Simulation summary

compound, space group, system, functional, remark, result
WSSe, R3m, "2D sheet, thickness 1 layer", revPBE, doubtful, IP 4.90 eV
Hf2N2O, I4/mmm, -, r²SCAN, -, atomic volume 17.1 Å3/atom